DFT results

Within MS0, BeCdGe2P4 (space group I-4) is found to have a me* of 0.29 m_e.
TlInCl2F4 (space group C2/m) was studied in PBEsol, where its me* equals 0.57 m_e.
Within SG4, MgCd2ZnTe4 (space group Amm2) is found to have a me* of 0.09 m_e.
BeZnS2 (space group Pmc21) was studied in PBEsol (remark: doubtful), where its me* equals 0.38 m_e.
K2Ba2BiSb (space group P-4m2) (m/n superlattice, m = 1, n = 1) was studied in r2SCAN, where its me* equals 0.24 m_e.
Within r2SCAN, AuAsO4 (space group I-4) is found to have a me* of 2.05 m_e.
Zn2SnS4 (space group I-42m) was studied in PBEsol, where its me* equals 0.22 m_e.
YGaO3 (space group R-3c) was studied in MS0, where its me* equals 0.51 m_e.
Within rVV10, Hg2AtBr3 (space group Cm) is found to have a me* of 0.27 m_e.
KTlPbI4 (space group Cm) was studied in PBEsol, where its me* equals 0.36 m_e.
Fr4BiAsSb4 (space group Fmm2) was studied in r2SCAN (remark: doubtful), where its me* equals 1.56 m_e.
Within AM05, Ga4AlP3As2 (space group R3m) is found to have a me* of 0.13 m_e.
Within TASK, Sc2O2Se (space group P-3m1) is found to have a me* of 0.78 m_e.
Within HSE06+D3(BJ), In4SeS3 (space group Cm) is found to have a me* of 0.16 m_e.
InGaAlSb3 (space group P3m1) was studied in mBJ, where its me* equals 0.06 m_e.
Within MGGAC, titanium(IV) nitride (space group C2/m) is found to have a me* of 0.70 m_e.